Calculated properties

low-density a-InGaZnO<sub>4</sub> model with ρ = 5.53 g·cm⁻³, O atom (neighbours Zn at 1.88 Å (which has 3 O), Zn at 1.93 Å (4 O), In at 2.01 Å (4 O); 3.39 Å from the defect) at an O vacancy (charge +2; the missing O was bonded to 2 In and 1 Zn; nearest metals Zn at 2.8 Å, In at 2.9 Å, Zn at 3.2 Å, In at 3.3 Å and Ga at 3.6 Å), smeared by 1 eV, energy axis anchored to the peak position measured for ZnO / r2SCAN with half a core hole (remark: not checked against measurements; a learned potential made the glass) / O K-edge σ<sub>abs</sub> at peak 1 of 4 0.98 Mb / cross section at the 2nd of 4 maxima in the O K-edge NEXAFS 0.95 Mb / O K-edge XANES intensity at the top of peak 3 of 4 (as a cross section) 0.65 Mb / σ<sub>abs</sub> at the 4th of 4 O K-edge maxima 0.61 Mb